First-principles data

RuCuAl₃ (No. 107) was studied in DFT-r2SCAN, where its average volume per atom equals 13.5 Å³ per atom.

CsNaMnH6 (F-43m) was studied in DFT-PBEsol (remark: doubtful), where its mh* (harmonic average over directions) equals 1.601 mₑ.

Within r2SCAN-L, K₂BaIrO₅ (No. 71) (at 4 GPa) is found to have a mean density of states in a window of roughly ±0.2 eV centred on EF of 0.695 states/eV per atom.

Ca₂NdRuO₆ (No. 225) was studied in DFT-PBEsol (remark: doubtful), where its minimum optical phonon frequency ω_min at the Γ point (imaginary modes negative) equals -217.4 cm-1.

Mg₃Pd₄Sn₂ (No. 164) was studied in DFT-r2SCAN, where its average volume per atom equals 17.1 Å³ per atom.

Within DFT-HSE06, Ru₂CoPt₄Cu (No. 123) is found to have a mean density of states in a window of roughly ±0.2 eV centred on EF of 0.472 states/eV per atom, a spin polarization around the Fermi energy of 17.82 % and a largest on-site spin moment of 2.389 μ_B.

Hf2Ni3CuGa2 (P3m1) was studied in PET-OMat-S (machine-learned potential) (remark: without LO-TO splitting), where its highest-frequency Γ mode without LO–TO splitting equals 243 cm-1.

Y4As3P (Pm-3m) was studied in PET-OMat-S (machine-learned potential) (remark: without LO-TO splitting), where its highest-frequency Γ mode without LO–TO splitting equals 219 cm-1.